Calculated properties

crystal; symmetry; system; theory; remark; result
anatase (titania); -; Mn substituting for Ti, spin-polarized, total moment 4 μB at charge state -1 and 5 μB at charge state -2; DD-r2SCAN; "a lower electronic state was found; such values missed their lab check"; vertical photoionization energy for electron emission from charge state -2 2.16 eV
α-PdCl2 (110) surface; -; reaction Pd* + 2 Cl* + 2 Hhfac(g) → Pd vacancy + Pd(hfac)2(g) + 2 HCl(g) at a top Pd atom (originally bonded to 4 Cl), 1.55 nm² surface cell; RPBE//r2SCAN+rVV10; r2SCAN+rVV10 missed its lab check on which materials etch; ΔE_overall per atom removed 1.40 eV
clean aluminum (111) surface; -; ordered monolayer of the carboxylic acid C7H5F9O2 (R-COOH → RCOO* + ½ H2, R = 1H,1H,2H,2H-perfluorohexyl), molecular coverage 2.9 nm⁻², 1 per periodic cell; rev-vdW-DF2; -; "gauche defect count of the molecular tails 0 per cell; average number of bonds formed with the substrate 2 per molecule; avg. bond length, adsorbate O to substrate Al 1.92 Å"
bixbyite indium(III) oxide; -; complex of N substituting for O and Ti substituting for In, charge +3, spin 1/2, on the In site with 6 O at a mean 2.19 Å, about C1 symmetry, nucleus: In with 5 O at 2.11 to 2.18 Å, 2.63 Å from the atom with the most spin; PBEsol on HSE06 geometries; -; "quadrupolar coupling constant C_Q of ¹¹⁵In 270 MHz; Voronoi spin population of the atom 0.013 electrons"
thermal ALD of Ru on Ru(0001) from Ru(CO)5, then chd; -; doses: 10 Pa for 2 s then 100 Pa for 10 s, with 5 s purges, chd: 1,3-cyclohexadiene; a mean-field microkinetic model on optB88-vdW//rev-vdW-DF2 (worse than guessing on published processes); "this model missed its lab check; the model has no sink for the precursor's carbon, so any that stays limits growth; unlimited, CVD-like growth from an endless supply of gas, with solid C favoured"; "net Ru gain per ALD cycle at a substrate temperature of 100 °C 1.5 atoms/nm²; net Ru gain per ALD cycle at a substrate temperature of 300 °C 21000 atoms/nm²; net Ru gain per ALD cycle at a substrate temperature of 400 °C 120 atoms/nm²"
in-plane Be diffusion at the Rh(111)/TiN(111) coincidence interface (Ti-terminated TiN); -; lattices matched 16:13 by surface cells, in-plane rotation 13.9°, TiN lattice strained to fit by -0.4% and -0.4%; DFT-r2SCAN; "this method missed its lab check; an idealized interface; metastable, as the host can rebuild around the defect"; "activation energy in the easiest direction minus the bulk value -0.35 eV; lowest grain-boundary diffusion activation energy relative to bulk, including the segregation energy -0.40 eV"
a bilayer of GaSe-type Ga2SSe (S-Ga-Ga-Se from the bottom) on GaS sliding from AbbA BaaB to AbbA CbbC stacking; -; sites lettered from the bottom, anions in capitals, strained to a common lattice; optB86b-vdW; "not checked against measurements; sensitive to the choice of valence shells"; "interlayer binding energy (in AbbA CbbC stacking) 19.01 meV/Å²; barrier to slide out of AbbA CbbC stacking 15.16 meV per unit cell; sliding barrier per area (out of AbbA CbbC stacking) 1.324 meV/Å²; activation energy for interlayer sliding from AbbA BaaB stacking 13.20 meV per unit cell; peak interlayer shear stress (out of AbbA CbbC stacking) 321 MPa"
an O vacancy holding one H in amorphous In-Sn oxide (In:Sn = 9:1); -; mean over sites, Fermi level at the conduction band minimum, against ½O2 and ½H2; DD-PBE0; "a learned potential made the glass; not checked against measurements; some of its traps are shallow in r2SCAN, and may ionise in a larger cell"; formation energy of the defect in the +1 charge state 2.66 eV
ordered In0.5Al0.5P; P-4m2; Ba substituting for Al; DD-RSH-CAM; "a charge may not be stable; a further charge may be stable; this method missed its lab check"; highest stable charge q 2 e
gallium zinc oxide (amorphous, 1 Ga per 5 Zn); -; "9 O atoms (those within 4 Å of the defect) at an O vacancy (charge +2; the missing O was bonded to 1 Ga and 2 Zn; nearest metals Ga at 1.8 Å, Zn at 2.1 Å, Zn at 2.5 Å, Zn at 3.2 Å and Zn at 3.6 Å)"; DFT-r2SCAN; "not checked against measurements; a learned potential made the glass; without the cell's charged background, about 0.2 eV higher per unit of positive charge"; average initial-state O 1s BE shift vs. the same atoms in the defect-free cell 0.19 eV
GaAs (gallium(III) arsenide); -; Co interstitial, charge state +1, 2 unpaired electrons, free-carrier scattering neglected, defect concentration 1 × 10²⁰ cm⁻³; r2SCAN + T-matrix and Boltzmann transport; "this method missed its lab check on dopants that give free carriers; the defect's scattering is probably a little low; leaves out scattering by the defect's spin or reorientation"; "avg. phonon-defect relaxation rate 1/τ_def (f = 0.5 THz) 0.014 ns⁻¹; avg. phonon-defect relaxation rate 1/τ_def (f = 1 THz) 0.32 ns⁻¹; avg. phonon-defect relaxation rate 1/τ_def (f = 1.5 THz) 3.0 ns⁻¹; avg. phonon-defect relaxation rate 1/τ_def (f = 2 THz) 24 ns⁻¹; avg. phonon-defect relaxation rate 1/τ_def (f = 3 THz) 33 ns⁻¹; avg. phonon-defect relaxation rate 1/τ_def (f = 4 THz) 5.6 ns⁻¹"
GaP (gallium(III) phosphide); -; Sn substituting for P, charge 0, spin 1/2, about C1 symmetry, nucleus: P with 4 Ga at 2.33 to 2.37 Å, 3.97 Å from the atom with the most spin; DD-PBE0 on HSE06 geometries; the isotropic part lacks core polarization; "isotropic component of the phosphorus-31 hyperfine tensor 19.3 MHz; b(³¹P) (A∥ = a + 2b) 13.2 MHz"